In2GaAl3P6 (P3m1, No. 156), Pb on the In site (site 1 of 2), 1 in every 6 substituted
functional: B3PW91
theoretical electronic gap between occupied and empty levels: 0.000 eV

ZnBi2F12, two-dimensional structure
functional: HISS
theoretical electronic gap between occupied and empty levels: 5.236 eV

Sc2Rh5AlB2 (P4/mbm)
functional: HSE06
theoretical electronic gap between occupied and empty levels: 0.000 eV

Hg2PCl2 (C2/m, No. 12), Cu on the Hg site (next to 1 Cl and 1 P), 1 in every 12 substituted
functional: HSE06
theoretical electronic gap between occupied and empty levels: 1.517 eV
total magnetization of the cell: 1 μB
largest local spin magnetic moment μ_spin: 0.602 μB